Simulation summary

Compound & Symmetry & Functional & E$_f$ [eV per atom] \\
\hline
URb$_2$CsF$_7$ & P4/mbm, No. 127 & DFT (r2SCAN) & -3.44 \\